SrMo2O7 (P-1) | r2SCAN | ΔEf: -2.45 eV/atom
tetragonal strontium stannate (I4/mcm) | HSE06 | ΔEf: -2.27 eV/atom